DFT results

Co₂AlRu₃Cu₂ [I4mm] | optB86b-vdW | calculated band gap 0.00 eV